First-principles data

tetragonal Al₂GaInP₄ (P4̄2m, #111); HSE06; calculated Eg 2.33 eV
In4GaPAs4 (Imm2), -1.6% uniaxial strain along [010]; r2SCAN+SOC; cell volume per atom 26.5 A^3/atom